Compound  System  Theory  Minimum Mg-Si distance [Å]  Minimum Mg-Ti distance [Å]  Bader-analysis charge state of the magnesium solute (negative = electrons gained) [e]  Δδ_n (normal expansion, relative to clean GB) [Å]
Mg substituting for Ti at the (011) twin boundary in C54 TiSi2  3.53 solute atoms per nm², with a the shortest axis and c the longest  r²SCAN  2.73  3.14  1.62  0.09